We ran HSE06 on r2SCAN geometries on an O atom (bonded to 1 In and 3 Zn; 3.78 Å from the defect) at an O vacancy (charge 0; the missing O was bonded to 1 In and 3 Zn; nearest metals In at 1.9 Å, Zn at 2.0 Å, Zn at 2.3 Å, Zn at 2.4 Å and In at 2.9 Å) in amorphous In-Zn oxide (In:Zn = 1:1) (remark: such values missed their lab check; a learned potential made the glass; it may ionize in a larger cell) and found that its quadrupole coupling C_Q of ¹⁷O is 1.93 MHz. We ran LAK on r2SCAN geometries on an O atom (bonded to 2 Ga and 1 Zn; 1.94 Å from the defect) at interstitial H (charge -1; as a hydroxyl; nearest metals Ga at 2.3 Å, Zn at 2.4 Å, Zn at 2.7 Å, In at 2.8 Å and Ga at 2.8 Å) in amorphous indium gallium zinc oxide with an atomic ratio of In:Ga:Zn = 1:3:2 (remark: such values missed their lab check; a learned potential made the glass; metals trap two of the electrons, and in HSE06 such forms are almost never as stable as charge +1; includes a lasting rearrangement of the glass) and found that its quadrupole coupling C_Q of ¹⁷O is 3.84 MHz. When an O atom (bonded to 2 In and 1 Zn; 3.76 Å from the defect) at two interstitial H from a split H2 (charge 0; as one H on metal and a hydroxyl; the metals nearest to either H are In at 1.9 Å, Zn at 2.4 Å, Zn at 2.4 Å, Zn at 2.5 Å and Zn at 2.5 Å) in amorphous indium gallium zinc oxide with an atomic ratio of In:Ga:Zn = 2:1:2 is calculated with DFT (r2SCAN) (remark: such values missed their lab check; a learned potential made the glass), the quadrupole coupling C_Q of ¹⁷O is 4.95 MHz and the field-gradient asymmetry η is 0.48. We ran r2SCAN with semicore states on an O atom (bonded to 2 Ga and 1 Zn at 1.81 to 2.01 Å) in a-GaZnO (Ga:Zn = 5:1) (quenched structure 5, no defects) (remark: such values missed their lab check; a learned potential made the glass) and found that its quadrupole coupling C_Q of ¹⁷O is 5.24 MHz. We ran HSE06 on r2SCAN geometries on an O atom (bonded to 2 In and 1 Zn; to 3 In and 1 Zn without the defect; 2.72 Å from the defect) at interstitial H (charge -1; as H on metal; nearest metals In at 1.9 Å, In at 2.0 Å, Zn at 2.5 Å, In at 3.0 Å and In at 3.6 Å) in amorphous In-Ga-Zn oxide (In:Ga:Zn = 10:1:1) (remark: such values missed their lab check; a learned potential made the glass; usually not the lowest form at this charge) and found that its quadrupole coupling C_Q of ¹⁷O is 3.41 MHz. We ran HSE06 on r2SCAN geometries on an O atom (bonded to 2 In and 2 Zn; 3.05 Å from the defect) at an O vacancy holding two H (charge 0; as two H on metals; the missing O was bonded to 1 Ga and 3 Zn; nearest metals Zn at 1.9 Å, Zn at 2.0 Å, Zn at 2.5 Å, Ga at 3.2 Å and Zn at 3.3 Å) in amorphous In-Ga-Zn oxide (In:Ga:Zn = 2:1:3) (remark: such values missed their lab check; a learned potential made the glass) and found that its quadrupole coupling C_Q of ¹⁷O is 2.93 MHz. We ran DFT (r2SCAN) on an O atom (neighbours Ga at 1.84 Å (which has 4 O), Ga at 1.89 Å (3 O), Zn at 2.05 Å (4 O); 2.44 Å from the defect) at an O vacancy (charge 0; the missing O was bonded to 2 Ga and 1 Zn; nearest metals Ga at 1.4 Å, Ga at 1.7 Å, Zn at 2.1 Å, Ga at 3.5 Å and Ga at 3.8 Å) in a-GaZnO (Ga:Zn = 2:1) (remark: such values missed their lab check; a learned potential made the glass) and found that its quadrupole coupling C_Q of ¹⁷O is -5.84 MHz and its field-gradient asymmetry η is 0.63. We ran DFT (r2SCAN) on an O atom (bonded to 1 In, 1 Ga and 1 Zn; 3.71 Å from the defect) at interstitial H (charge -1; as a hydroxyl; nearest metals Ga at 2.5 Å, Ga at 2.7 Å, In at 2.7 Å, In at 2.7 Å and Zn at 2.8 Å) in amorphous In-Ga-Zn oxide (In:Ga:Zn = 1:4:1) (remark: such values missed their lab check; a learned potential made the glass; metals trap two of the electrons, and in HSE06 such forms are almost never as stable as charge +1; includes a lasting rearrangement of the glass) and found that its quadrupole coupling C_Q of ¹⁷O is 5.00 MHz and its field-gradient asymmetry η is 0.28. When an O atom (bonded to 2 In and 1 Ga; 3.57 Å from the defect) at interstitial H (charge -1; as a hydroxyl; nearest metals Zn at 2.5 Å, In at 2.6 Å, In at 2.7 Å, In at 2.7 Å and In at 2.7 Å) in amorphous InGaZnO₄ generated with a cooling rate of 3 K/ps is calculated with LAK on r2SCAN geometries (remark: such values missed their lab check; a learned potential made the glass; metals trap two of the electrons, and in HSE06 such forms are almost never as stable as charge +1; includes a lasting rearrangement of the glass), the quadrupole coupling C_Q of ¹⁷O is 5.76 MHz. We ran HSE06 on r2SCAN geometries on an O atom (bonded to 2 In and 2 Zn; 3.58 Å from the defect) at an O vacancy holding two H (charge +2; as one H on metal and a hydroxyl; the missing O was bonded to 1 In and 3 Zn; nearest metals Zn at 1.9 Å, Zn at 2.0 Å, In at 2.2 Å, Zn at 2.2 Å and Zn at 2.8 Å) in a-InZnO (In:Zn = 1:2) (remark: such values missed their lab check; a learned potential made the glass) and found that its quadrupole coupling C_Q of ¹⁷O is -3.20 MHz. When an O atom (bonded to 2 In and 1 Zn; to 3 In and 1 Zn without the defect; 1.72 Å from the defect) at an O vacancy (charge +2; the missing O was bonded to 2 In, 1 Ga and 1 Zn; nearest metals Zn at 2.3 Å, In at 2.5 Å, In at 2.7 Å, Ga at 2.9 Å and In at 3.1 Å) in amorphous indium gallium zinc oxide with an atomic ratio of In:Ga:Zn = 3:1:1 is calculated with DFT (r2SCAN) (remark: such values missed their lab check; a learned potential made the glass; the sign means little, as η is near 1), the quadrupole coupling C_Q of ¹⁷O is 2.79 MHz and the field-gradient asymmetry η is 0.95. We ran LAK on r2SCAN geometries on an O atom (bonded to 2 In, 1 Ga and 1 Zn; 2.15 Å from the defect) at an O vacancy with one H 6.0 Å away (charge -1; as H on metal; the missing O was bonded to 1 In and 2 Ga; the metals nearest to the vacant site are In at 2.0 Å, Zn at 2.3 Å, Ga at 2.5 Å, Ga at 3.0 Å and In at 3.1 Å) in amorphous indium gallium zinc oxide with an atomic ratio of In:Ga:Zn = 2:3:1 (remark: such values missed their lab check; a learned potential made the glass; it may ionize in a larger cell; metals trap two of the electrons, and in HSE06 such forms are almost never as stable as charge +1) and found that its quadrupole coupling C_Q of ¹⁷O is 3.31 MHz. When an O atom (bonded to 4 In; 3.28 Å from the defect) at an O vacancy with one H 3.3 Å away (charge -1; as H on metal; the missing O was bonded to 3 In; the metals nearest to the vacant site are In at 1.4 Å, In at 1.9 Å, In at 2.3 Å, In at 3.1 Å and In at 3.8 Å) in In₂O₃ in the amorphous state is calculated with DFT (r2SCAN) (remark: such values missed their lab check; a learned potential made the glass; metals trap two of the electrons, and in HSE06 such forms are almost never as stable as charge +1), the quadrupole coupling C_Q of ¹⁷O is 3.87 MHz and the field-gradient asymmetry η is 0.66. We ran HSE06 on r2SCAN geometries on an O atom (bonded to 2 In and 1 Zn; 2.90 Å from the defect) at an O vacancy with one H 2.5 Å away (charge -1; as H on metal; the missing O was bonded to 2 In, 1 Ga and 1 Zn; the metals nearest to the vacant site are In at 1.8 Å, In at 1.9 Å, In at 2.7 Å, In at 3.3 Å and Ga at 3.6 Å) in amorphous In-Ga-Zn oxide (In:Ga:Zn = 5:1:3) (remark: such values missed their lab check; a learned potential made the glass; it may ionize in a larger cell; metals trap two of the electrons, and in HSE06 such forms are almost never as stable as charge +1) and found that its quadrupole coupling C_Q of ¹⁷O is 3.60 MHz. We ran DFT (r2SCAN) on an O atom (bonded to 1 In and 2 Ga; 3.30 Å from the defect) at an O vacancy with one H 2.5 Å away (charge -1; as H on metal; the missing O was bonded to 3 In; the metals nearest to the vacant site are In at 1.6 Å, In at 1.9 Å, In at 2.2 Å, Ga at 3.2 Å and In at 3.5 Å) in amorphous In-Ga oxide (In:Ga = 1:1) (remark: such values missed their lab check; a learned potential made the glass; metals trap two of the electrons, and in HSE06 such forms are almost never as stable as charge +1) and found that its quadrupole coupling C_Q of ¹⁷O is 6.21 MHz and its field-gradient asymmetry η is 0.21. When an O atom (bonded to 1 In and 3 Zn; 3.86 Å from the defect) at interstitial H (charge -1; as a hydroxyl; nearest metals In at 2.4 Å, In at 2.5 Å, Zn at 2.6 Å, In at 2.7 Å and In at 2.8 Å) in a-InZnO (In:Zn = 2:1) is calculated with DFT (r2SCAN) (remark: such values missed their lab check; a learned potential made the glass; it may ionize in a larger cell; metals trap two of the electrons, and in HSE06 such forms are almost never as stable as charge +1; includes a lasting rearrangement of the glass), the quadrupole coupling C_Q of ¹⁷O is 2.43 MHz and the field-gradient asymmetry η is 0.40. When an O atom (bonded to 1 Ga and 2 Zn; 3.22 Å from the defect) at interstitial H (charge +1; as a hydroxyl; nearest metals Zn at 2.3 Å, Zn at 2.4 Å, Zn at 2.4 Å, Ga at 2.6 Å and Zn at 3.1 Å) in amorphous Ga-Zn oxide (Ga:Zn = 1:5) is calculated with DFT (r2SCAN) (remark: such values missed their lab check; a learned potential made the glass; includes a lasting rearrangement of the glass), the quadrupole coupling C_Q of ¹⁷O is 4.21 MHz and the field-gradient asymmetry η is 0.71. When an O atom (bonded to 3 In and 1 Zn at 2.08 to 2.30 Å) in amorphous In-Ga-Zn oxide (In:Ga:Zn = 4:1:1) (defect-free, quenched sample 5) is calculated with LAK on r2SCAN geometries (remark: such values missed their lab check; a learned potential made the glass), the quadrupole coupling C_Q of ¹⁷O is 1.45 MHz. We ran HSE06 on r2SCAN geometries on an O atom (bonded to 3 In and 1 Ga; 3.03 Å from the defect) at an O vacancy (charge 0; the missing O was bonded to 4 In; nearest metals In at 1.5 Å, In at 2.2 Å, In at 2.2 Å, In at 2.5 Å and In at 3.7 Å) in a-InGaO (In:Ga = 3:1) (remark: such values missed their lab check; a learned potential made the glass) and found that its quadrupole coupling C_Q of ¹⁷O is -2.99 MHz. We ran HSE06 on r2SCAN geometries on an O atom (bonded to 2 In and 1 Ga; 3.02 Å from the defect) at an O vacancy holding one H (charge -1; as H on metal; the missing O was bonded to 2 In and 1 Ga; nearest metals In at 1.9 Å, In at 2.0 Å, Ga at 2.8 Å, In at 3.4 Å and In at 3.4 Å) in a-InGaO (In:Ga = 2:1) (remark: such values missed their lab check; a learned potential made the glass; it may ionize in a larger cell; metals trap two of the electrons, and in HSE06 such forms are almost never as stable as charge +1; includes a lasting rearrangement of the glass) and found that its quadrupole coupling C_Q of ¹⁷O is 3.42 MHz. When an O atom (bonded to 1 In and 3 Zn; 2.93 Å from the defect) at an O vacancy holding one H (charge +1; as H on metal; the missing O was bonded to 2 In and 2 Zn; nearest metals Zn at 2.0 Å, In at 2.2 Å, Zn at 2.3 Å, In at 2.4 Å and In at 2.8 Å) in amorphous In-Zn oxide (In:Zn = 1:5) is calculated with DFT (r2SCAN) (remark: such values missed their lab check; a learned potential made the glass), the quadrupole coupling C_Q of ¹⁷O is -1.91 MHz and the field-gradient asymmetry η is 0.59. We ran HSE06 on r2SCAN geometries on an O atom (bonded to 1 In and 2 Ga; 3.72 Å from the defect) at interstitial H (charge -1; as H on metal; nearest metals Ga at 1.6 Å, Ga at 1.8 Å, Ga at 2.9 Å, Ga at 3.1 Å and In at 3.2 Å) in amorphous In-Ga oxide (In:Ga = 1:2) (remark: such values missed their lab check; a learned potential made the glass; usually not the lowest form at this charge; includes a lasting rearrangement of the glass) and found that its quadrupole coupling C_Q of ¹⁷O is 4.38 MHz. We ran HSE06 on r2SCAN geometries on an O atom (bonded to 3 Ga; 2.84 Å from the defect) at interstitial H (charge -1; as a hydroxyl; nearest metals Ga at 2.4 Å, Ga at 2.6 Å, Ga at 2.6 Å, Ga at 2.7 Å and Ga at 2.8 Å) in Ga₂O₃ in the amorphous state (remark: such values missed their lab check; a learned potential made the glass; metals trap two of the electrons; includes a lasting rearrangement of the glass) and found that its quadrupole coupling C_Q of ¹⁷O is 6.12 MHz. When an O atom (bonded to 2 Ga and 1 Zn; 3.19 Å from the defect) at an O vacancy (charge +2; the missing O was bonded to 2 Ga and 1 Zn; nearest metals Ga at 2.0 Å, Ga at 2.4 Å, Zn at 2.7 Å, Ga at 3.5 Å and Ga at 3.7 Å) in a-GaZnO (Ga:Zn = 1:1) is calculated with LAK on r2SCAN geometries (remark: such values missed their lab check; a learned potential made the glass), the quadrupole coupling C_Q of ¹⁷O is 5.74 MHz. We ran HSE06 on r2SCAN geometries on an O atom (bonded to 1 In, 1 Ga and 2 Zn; to 1 Ga and 2 Zn without the defect; 2.85 Å from the defect) at an O vacancy holding one H (charge -1; as H on metal; the missing O was bonded to 1 In, 1 Ga and 1 Zn; nearest metals In at 1.7 Å, Ga at 1.8 Å, Ga at 2.7 Å, Ga at 3.1 Å and In at 3.7 Å) in amorphous In-Ga-Zn oxide (In:Ga:Zn = 3:2:1) (remark: such values missed their lab check; a learned potential made the glass; metals trap two of the electrons, and in HSE06 such forms are almost never as stable as charge +1; includes a lasting rearrangement of the glass) and found that its quadrupole coupling C_Q of ¹⁷O is -1.43 MHz. We ran r2SCAN with semicore states on an O atom (bonded to 4 Zn at 2.02 to 2.06 Å) in amorphous indium gallium zinc oxide with an atomic ratio of In:Ga:Zn = 1:3:6 (quenched structure 8, no defects) (remark: such values missed their lab check; a learned potential made the glass) and found that its quadrupole coupling C_Q of ¹⁷O is -1.47 MHz. When an O atom (bonded to 4 Zn; 3.47 Å from the defect) at an O vacancy holding two H (charge 0; as two H on metals; the missing O was bonded to 2 In and 2 Zn; nearest metals Zn at 1.8 Å, In at 2.2 Å, In at 2.4 Å, Zn at 2.6 Å and Ga at 3.3 Å) in amorphous In-Ga-Zn oxide (In:Ga:Zn = 1:1:2) is calculated with DFT (r2SCAN) (remark: such values missed their lab check; a learned potential made the glass), the quadrupole coupling C_Q of ¹⁷O is -1.85 MHz and the field-gradient asymmetry η is 0.58. We ran LAK on r2SCAN geometries on an O atom (bonded to 1 In, 1 Ga and 2 Zn; 3.45 Å from the defect) at an O vacancy with one H 2.3 Å away (charge -1; as H on metal; the missing O was bonded to 3 In and 1 Ga; the metals nearest to the vacant site are Ga at 1.8 Å, In at 2.1 Å, In at 2.3 Å, In at 2.7 Å and Zn at 3.0 Å) in amorphous In-Ga-Zn oxide (In:Ga:Zn = 3:1:2) (remark: such values missed their lab check; a learned potential made the glass; the structure isn't a minimum in HSE06; it may ionize in a larger cell; metals trap two of the electrons, and in HSE06 such forms are almost never as stable as charge +1) and found that its quadrupole coupling C_Q of ¹⁷O is -2.36 MHz. We ran HSE06 on r2SCAN geometries on an O atom (bonded to 1 In and 3 Zn; 3.05 Å from the defect) at an O vacancy (charge 0; the missing O was bonded to 2 In and 1 Zn; nearest metals In at 2.0 Å, In at 2.1 Å, Zn at 2.6 Å, Zn at 2.8 Å and Zn at 3.4 Å) in a-InZnO (In:Zn = 1:3) (remark: such values missed their lab check; a learned potential made the glass; it may ionize in a larger cell; the sign means little, as η is near 1) and found that its quadrupole coupling C_Q of ¹⁷O is 1.78 MHz. We ran HSE06 on r2SCAN geometries on an O atom (bonded to 1 In and 2 Ga; 3.71 Å from the defect) at an O vacancy holding two H (charge 0; as two H on metals; the missing O was bonded to 1 In, 2 Ga and 1 Zn; nearest metals Ga at 1.7 Å, Zn at 1.8 Å, In at 2.2 Å, Ga at 3.1 Å and In at 3.7 Å) in amorphous In-Ga-Zn oxide (In:Ga:Zn = 2:1:1) (remark: such values missed their lab check; a learned potential made the glass) and found that its quadrupole coupling C_Q of ¹⁷O is -4.63 MHz. We ran r2SCAN with semicore states on an O atom (bonded to 4 In at 2.11 to 2.49 Å) (the lower in coupling of 2 such) in a-InZnO (In:Zn = 5:1) (quenched structure 5, no defects) (remark: such values missed their lab check; a learned potential made the glass; the sign means little, as η is near 1) and found that its quadrupole coupling C_Q of ¹⁷O is -2.67 MHz. When an O atom (bonded to 3 Ga; 2.66 Å from the defect) at an O vacancy (charge 0; the missing O was bonded to 1 In, 1 Ga and 1 Zn; nearest metals Ga at 1.6 Å, Zn at 1.8 Å, In at 2.5 Å, Zn at 3.2 Å and Ga at 3.3 Å) in amorphous indium gallium zinc oxide with an atomic ratio of In:Ga:Zn = 1:2:1 is calculated with DFT (r2SCAN) (remark: such values missed their lab check; a learned potential made the glass), the quadrupole coupling C_Q of ¹⁷O is 4.99 MHz and the field-gradient asymmetry η is 0.61.